[r²SCAN] α-cristobalite SiO2(101) with 4.9 OCH3 per nm², recoil ejection of CH3 from the surface, CH3 launched as a whole along the outward normal, its C having 1 bond to surface O and lying 1.02 Å below the outermost atom, 1.63 nm² surface cell, T = 0 K: length of its C-O bond to the surface (before the kick) = 1.43 Å, mean C-H bond length within the group (before the kick) = 1.09 Å, total Bader charge of the group (before the kick) = 0.60 e, Bader charge of the kicked C (before the kick) = 0.38 e, mean Bader charge of the O bonded to it (before the kick) = -1.39 e
[RPBE//rev-vdW-DF2] the reaction Ir(CH2CHCH2)3* → Ir(CH2CHCH2)2(CH2CCH2)* + H* on Si-terminated IrSi(011) (axes b < a < c): activation barrier from the adsorbed reactant = 1.34 eV, energy of the transition state relative to the gas-phase reactant = 0.67 eV
[r2SCAN+rVV10 with PBEsol's Born charges and ε∞] rutile TiO2 with 1 Be for Ti and 1 interstitial Be in 8 formula units, lowest arrangement found, stress-free, space group P1, the ideal rutile cell's axes a ≤ b, single domain at 0 K and fixed strain (remark: this method missed its lab check; the rutile cell is partly reconstructed; seems to include a switch that may be irreversible; the cell is polar, so this may be a frozen ferroelectric's response; undoped rutile TiO2 comes out much too soft): permittivity between fields of ±1 MV/cm (along b) = 261, polarization induced by 1 MV/cm (along b, in the stiffer sense) = 18.10 μC/cm², energy density stored at 1 MV/cm (along b, in the stiffer sense) = 7.61 J/cm³, polarization induced by 1 MV/cm (along b, in the softer sense) = 27.90 μC/cm², energy density stored at 1 MV/cm (along b, in the softer sense) = 7.52 J/cm³
[rev-vdW-DF2] 3-layer stack of GaSe in AbbA CaaC AccA stacking, site letters run upward through the stack, cations lowercase and anions uppercase (remark: not checked against measurements): spacing between the facing atomic planes of layers 1 and 2 (from the bottom) = 3.215 Å, spacing between the facing atomic planes of layers 2 and 3 (from the bottom) = 3.248 Å
[RPBE//rev-vdW-DF2] CH2C(O)CHC(CH)O adsorbed on Rh(111) precovered with 6.0 CO per nm², 1.01 nm² cell (remark: the same calculation in rev-vdW-DF2 missed its lab check on clean surfaces): formation energy (against CH4(g), H2O(g) and H2(g)) = 8.74 eV, change in adsorption energy from the clean surface (positive if weaker) = 0.86 eV
[ωB97M-V/C-PCM//B3LYP-D4] Si–Si bond cleavage by aqueous F⁻ at the (100)-like SiH(OH)-Si edge site of the H-terminated Si10 cage cluster, 1 M etchant, 3 more waters treated explicitly, associative channel (remark: this method missed its lab check; the change with temperature is unreliable): log10 of the Eyring rate per bond in s⁻¹ (80 °C, 1 mol/L of etchant) = 4.6
[r2SCAN+rVV10] a free-standing (001) film of 7 cation layers cut from θ (C2/m) Al2O3, indexed on a 11.8 × 2.9 × 5.6 Å cell, bare (remark: not checked against measurements): mean bond length in cation layer 7 (counted from the face with the higher vacuum level) = 1.777 Å
[HSE06-D3(BJ)//r2SCAN+rVV10] amorphous InGaZnO4 with 6.9×10¹⁴ OH/cm², inhibitor layer of aniline (bound by aniline + OH* → C6H6N* + H2O), surface cell area 1.16 nm² (remark: r2SCAN+rVV10 missed its lab check on layers' densities and losses; one patch of a glass that a learned potential made; sensitive to the site; the slab has a lower form): reaction energy per added molecule (from 0 to 0.9 per nm²) = -0.46 eV, reaction energy per added molecule (from 0.9 to 1.7 per nm²) = -0.27 eV, reaction energy per added molecule (from 1.7 to 2.6 per nm²) = -0.27 eV, reaction energy per added molecule (from 2.6 to 3.4 per nm²) = -0.10 eV, reaction energy per added molecule (from 3.4 to 4.3 per nm²) = 0.17 eV, reaction energy per added molecule (from 4.3 to 5.2 per nm²) = 0.64 eV
[transition-state theory on optB88-vdW//r2SCAN+rVV10] bare Ru(0001), reaction HfCp(NMe2)3 → Hf(C5H5)(NMe2)2* + NMe2* (HfCp(NMe2)3 = (cyclopentadienyl)tris(dimethylamido)hafnium) at a full inhibitor layer of butanethiol (bound by BuSH → C4H9S* + ½ H2; 5.7 per nm²), less one molecule per cell,, 1.57 nm² cell, gas at 10 Pa (remark: not checked against measurements; from a constrained structure, not a true saddle; the final products' energy is unknown; with estimated vibrations): log10 of the net rate per site in s⁻¹, ignoring competing reactions (150 °C) = -56.9, log10 of the net rate per site in s⁻¹, ignoring competing reactions (250 °C) = -47.3, log10 of the net rate per site in s⁻¹, ignoring competing reactions (350 °C) = -40.8
[rev-vdW-DF2] the reaction CH3NH* → CH2NH* + H* on Ir(111) (remark: this method missed its lab check): activation barrier from the adsorbed reactant = 0.56 eV
[PBE0-D3(BJ)/SMD//B3LYP-D4 with no outer waters] the aqueous conversion of [Cu(C4H4O6)(H2O)2]⁻ (roughly seesaw, singlet, ligand bound by 2 alcohol OH, protonated at coordinated alcohol O ×2) to [Cu(C4H4O6)(H2O)]⁻ (T-shaped, singlet, ligand bound by 1 alcohol OH and 1 carboxyl O, protonated at alcohol O and coordinated alcohol O), balanced by liquid water; ligand, in any protonation state: L-tartrate (remark: not checked against measurements): standard Gibbs energy change at 25 °C = -6.6 kJ/mol
[r2SCAN with HSE06 band edges] GaP (gallium phosphide), Cr_Ga center (remark: this method missed its lab check): highest stable charge = 1 e
[CCSD(T)//ωB97X-D3(BJ)] gaseous SnBr, name: tin monobromide (remark: not checked against measurements): vertical ionization energy = 7.15 eV, adiabatic ionization energy = 7.09 eV, vertical electron affinity = 1.29 eV, adiabatic electron affinity = 1.44 eV, anion vertical detachment energy = 1.52 eV
[optB88-vdW//r2SCAN+rVV10] clean (110) surface of tungsten, reaction ZrCl4 → ZrCl3* + Cl*, surface cell area 1.13 nm² (remark: not checked against measurements): reaction energy (from the separated reactants to the adsorbed products) = -2.83 eV
[GGA-PBEsol] wurtzite GaN co-doped with Be (25% of cation sites) and Hf (25% of cation sites), cell and ions relaxed to zero stress, single Ga24Be12Hf12N48 SQS cell (remark: not checked against measurements): electromechanical coupling kt² = 6.5 %
[LDA] 5-layer stack of BN in Ab Bc Cb Bc Ca stacking, site letters run upward through the stack, cations lowercase and anions uppercase (remark: not checked against measurements): spacing between the facing atomic planes of layers 1 and 2 (from the bottom) = 3.229 Å, spacing between the facing atomic planes of layers 2 and 3 (from the bottom) = 3.254 Å, spacing between the facing atomic planes of layers 3 and 4 (from the bottom) = 3.248 Å, spacing between the facing atomic planes of layers 4 and 5 (from the bottom) = 3.224 Å
[rev-vdW-DF2] pristine TiN(100), ordered monolayer of the amine C18H39N (R-NH2 → RNH2*, R = octadecyl) (remark: this kind of calculation missed its lab check): packing density with the lowest energy per molecule (out of 3.2, 3.74 and 4.48) = 3.20 molecules/nm²
[HISS] interstitial O in amorphous In-Ga-Zn-O with an In:Ga:Zn atomic ratio of 2:1:1, peroxo site (q = 0 geometry), O(1)–In 2.12/2.22 Å, O(2)–Zn 2.01 Å, O(2)–In 2.16 Å, E_F = E_CBM, vs. ½O2 (remark: a learned potential made the glass; not checked against measurements, and a related check on crystals missed; a single hole may be bound too weakly; one site in one model): formation energy (charge -1) = 0.34 eV
[PBEsol on r2SCAN geometries] Au (gold) in Fm-3m, #225, germanium on a gold site at a coherent twin boundary (CTB) on (111) (remark: not checked against measurements): segregation energy (on the site nearest the fault plane, negative if bound) = -0.041 eV
[r2SCAN-D4//ωB97X-D3(BJ)] the gas-phase dissociative electron attachment e⁻ + EtCOOH → CH2C(O)OH + CH3⁻, parent molecule: propionic acid (remark: not checked against measurements): thermochemical threshold energy at 0 K = 3.43 eV
[PBEsol on HSE06 geometries] coherently strained In0.5Ga0.5P on GaAs(001), mean line of the regular Ga atoms inside the GaAs in a stack (remark: one small model of the interface; the alloy is an ordered stand-in): standard deviation over atoms of the initial-state Ga 2p shift = 0.01 eV
[harmonic transition-state theory on RPBE//rev-vdW-DF2] B–Cl bond cleavage in adsorbed BCl on Co(0001), leaving B* and Cl*: log10 of the forward rate constant in s⁻¹ (200 °C) = -1.4, log10 of the forward rate constant in s⁻¹ (300 °C) = 1.0, log10 of the forward rate constant in s⁻¹ (400 °C) = 2.7, log10 of the backward rate constant in s⁻¹ (300 °C, per site at unit coverages) = 6.8
[ωB97X-D3(BJ)] gas-phase abstraction pathway from SiH(CH3)3 + H to SiH(CH2)(CH3)2 + H2: C-H distance (reacting bond in the first reactant) = 1.10 Å, C-H Mayer bond order (reacting bond in the first reactant) = 0.93, Hirshfeld charge on the C at the reaction site in the first reactant = -0.24 e
[r2SCAN+rVV10] Nb on Mo's site beside a vacancy of Se in free-standing monolayer 2H-MoSe2 (remark: not checked against measurements): formation energy when neutral (from bcc Nb, bcc Mo and solid Se) = 2.25 eV